r²SCAN gives substitutional Co on the Al sublattice at the Σ7 (321)/[1̄11] STGB in CsCl-type NiAl (replacing Al at the most compressed boundary site, coverage of one solute atom per 0.92 nm²) (remark: not checked against measurements) an E_seg vs. substitutional solute in bulk NiAl (E_seg < 0: segregation favored) of -0.26 eV.